Computed values

PBEsol run on La4O4SSe [P2/m, No. 10], ε_biax = +3.6% in the (001) plane, all other strains zero (remark: doubtful) finished: electron band mass = 0.80 m₀
PBE run on θ-Al2O3, [001] axis strained uniaxially by -1% finished: electron band mass = 0.37 m₀
LDA run on ordered Mg0.25Cd0.25Zn0.5O [Pmm2, No. 25], -3% isotropic strain within the (100) plane finished: electron band mass = 0.17 m₀
PBEsol run on CsKGe2Br6 [Pm], -3% uniaxial strain along [100] finished: electron band mass = 0.50 m₀
LDA run on ordered Sc0.5In0.5N [C2/m, No. 12] finished: electron band mass = 0.44 m₀
PBEsol run on O3SiZn [Ibam, No. 72], +1% isotropic strain within the (100) plane finished: electron band mass = 0.46 m₀
PBE run on cristobalite-type BO4P, [110] axis strained uniaxially by -1% finished: electron band mass = 0.58 m₀
vdW-DF run on BaO6PbZr2 [Pmm2, No. 25], [001] axis strained uniaxially by +1.5% (remark: doubtful) finished: electron band mass = 0.69 m₀
PBE run on Cl6Rb2Sn [P4/mnc, No. 128], with the lattice vectors of K2SnCl6 finished: electron band mass = 0.54 m₀
PBEsol run on ordered Sn0.25Ge0.25Si0.5O2 [Immm, No. 71], at 12 gigapascals finished: electron band mass = 0.34 m₀
GLLB-SC run on AlAs3Ga2 [P3m1, No. 156], ε_biax = +2.4% in the (0001) plane, all other strains zero finished: electron band mass = 0.06 m₀
r2SCAN run on In4Te5S [Cm] finished: electron band mass = 0.15 m₀
PBEsol run on ordered Sc0.6Ga0.2Al0.2N [I4mm, No. 107] (remark: doubtful: the gap is so narrow that the bands may be inverted) finished: electron band mass = 0.20 m₀
PBEsol run on O5Ta2 [Cmmm, No. 65], [100] axis strained uniaxially by +3% (remark: doubtful) finished: electron band mass = 0.39 m₀
revPBE run on ordered Sn0.125Si0.875C [Pm, No. 6] finished: electron band mass = 0.35 m₀
PBE run on BIn3N6Y2 [Cm, No. 8] finished: electron band mass = 0.16 m₀
PBE run on Ge3HfO8 [Immm, No. 71], with the lattice vectors of TiGe3O8 (remark: doubtful) finished: electron band mass = 0.28 m₀
PBEsol run on diopside (CaMgO6Si2) [C2/c, No. 15], -2% isotropic strain within the (001) plane finished: electron band mass = 0.44 m₀
r2SCAN run on Br4Cs2Zn [Pnma, No. 62] finished: electron band mass = 0.38 m₀
PBE run on BiLaLi3P [P3m1, No. 156] (remark: doubtful: the gap is so narrow that the bands may be inverted) finished: electron band mass = 0.40 m₀
LDA run on gray selenium (Se), [11-20] axis strained uniaxially by -2.25% finished: electron band mass = 0.08 m₀
PBEsol run on ordered GaP0.625As0.375 [Pm, No. 6] finished: electron band mass = 0.15 m₀
GFN1-xTB (tight binding) run on beta-N4Si3 [P6_3/m, No. 176], +2% isotropic strain within the (0001) plane finished: electron band mass = 1.23 m₀ [measured: N4Si3 (amorphous): electron mass = 0.5 m_e (film, approximate value)]
PBE+D3(BJ) run on ordered WSe1.75Te0.25 [P3m1, No. 156], -3% isotropic strain within the (0001) plane finished: electron band mass = 0.39 m₀